DFT results

## Hf2B3C (Imm2, no. 44)
DFT (PBEsol) results
DOS near E_F (about ±0.2 eV): 0.284 states/eV per atom
VRH shear modulus G: 193.8 GPa
VRH-averaged elastic modulus E: 468.4 GPa
Poisson's ratio from the Hill-averaged bulk and shear moduli: 0.208
isotropic aggregate V_P: 6.679 km/s
transverse elastic wave velocity in the polycrystal: 4.055 km/s